[r²SCAN] Ag2MgGeO4 [I-4]: net magnetic moment μ = 0.00 μB per atom
[r2SCAN+U] MgMn4O8 [P-1]: net magnetic moment μ = 0.00 μB per atom
[r²SCAN] C1 Sc5 [R-3m, No. 166] (remark: the magnetic order is undecided): net magnetic moment μ = 0.39 μB per atom
[r²SCAN] O22 Sn5 W8 [P63/m, No. 176]: net magnetic moment μ = 0.00 μB per atom
[r2SCAN+rVV10] Se5 Te1 [C2, No. 5]: net magnetic moment μ = 0.00 μB per atom
[r²SCAN] Co1 Ho3 O6 [Cmc21, No. 36] (remark: 4f moments left out; the magnetic order is undecided): net magnetic moment μ = 0.40 μB per atom
[r2SCAN+rVV10] Ga4 Ni1 Ru3 [Im-3m, No. 229]: net magnetic moment μ = 0.00 μB per atom
[r²SCAN] Cr4 Fe1 Hf9 [P63/mmc, No. 194]: net magnetic moment μ = 0.34 μB per atom
[r²SCAN] O4 Sn1 Zn2 [R-3, No. 148]: net magnetic moment μ = 0.00 μB per atom
[r²SCAN] Sc3Te4 [Cmmm]: net magnetic moment μ = 0.00 μB per atom
[r²SCAN] ScTiAs [I4/mmm]: net magnetic moment μ = 0.00 μB per atom
[r2SCAN+rVV10] Ga2 Se1 Si1 [I-42d, No. 122]: net magnetic moment μ = 0.00 μB per atom